HSE gives CaScSeS (space group R3m) a lowest optical phonon at the zone centre (negative if imaginary) of 173.4 cm⁻¹.